Computed values

Formula & Symmetry & Method & ρ(300 K) [micro-ohm cm] \\
\hline
BaPt2P4 & Immm & DFT-PBEsol & 19.1 \\